DFT results

Task: estimate the r2SCAN on HSE06 geometries result for a Pt dopant on a Si site (Pt_Si) in 3C-SiC in F4̄3m (3C polytype, charge +1, spin 1/2, about C1 symmetry, nucleus: Si with 4 C at 1.88 Å, 3.15 Å from the atom with the most spin) (remark: the isotropic part lacks core polarization).
Answer: ²⁹Si isotropic hyperfine coupling constant -13.2 MHz and b(²⁹Si) (A∥ = a + 2b) -1.46 MHz